Calculated properties

Formula; Space group; System; Functional; Remark; Theoretical band gap [eV]; experimental value
Ba2SrWSe6; C2/m; -; revM06; doubtful; 2.0; -
orthorhombic Ga3Al4N3As4; Imm2; +2.25% [010]/[001] shear strain; PBEsol; -; 0.0; -
monoclinic BaZrPbO5; C2/c; biaxial ε∥ = -0.5%, (100) plane; HSE06; -; 2.8; -
monoclinic C6H4S4; P21/c; P = 3 GPa; r2SCAN+rVV10; -; 1.1; -
orthorhombic GeS; Pnma; -; HSE06; -; 1.7; band gap = 1.6 eV
TaW6Co; P4/mmm; -; rev-vdW-DF2; -; 0.0; -
monoclinic C3H6O; P21/c; P = 6 GPa; PBE0-1/3; -; 6.8; -
trigonal Bi2CN2O2; P-3m1; biaxial ε∥ = -2.4%, (10-10) plane; HSE06; -; 2.8; -
monoclinic Cs4CdZnPb2; C2/m; -; revM06; -; 1.5; -
monoclinic Pb4Cd2TeSSe4; C2; -; GW (G0W0@r2SCAN); -; 0.8; -
Ag2CrO2; P-3m1; spins parallel; HSE06; -; 0.0; -
monoclinic HfMoSn2Se8; C2/m; -; HSE06; -; 0.0; -
Ga2GeO5; Pnnm; -; r2SCAN; -; 3.2; -
tetragonal Sr2Cu2MgO2Se2; I4/mmm; -; DD-r2SCANH; -; 2.7; -
orthorhombic YTaBi2O8; Immm; -; r2SCAN; -; 0.0; -
rhombohedral RuAgF6; R-3; +1.2% uniaxial strain parallel to [0001]; HSE06; -; 2.4; -
CdHg2Zn2S5; C2221; on the lattice of MgHg2Zn2S5; HSE12s; -; 1.6; -
triclinic Pb5GeO8; P-1; -; DD-r2SCANH; -; 3.6; -
rhombohedral TiW2Mo4Al; R-3m; R-3m ordered phase, 50% dissimilar pairs; r2SCAN; -; 0.0; -
trigonal PtTaS2Te2; P3m1; -; HSE06+D3(BJ); -; 0.0; -
ZrNbN; P4/nmm; -; optB86b-vdW; -; 0.0; -
orthorhombic Ge2Si2C; Imm2; -; PBEsol; -; 0.0; -
trigonal Zr2TiSn2Se10; P3m1; -; HSE06; -; 0.9; -
monoclinic Cu2HgGeS2Te2; C2; -; LDA; -; 0.0; -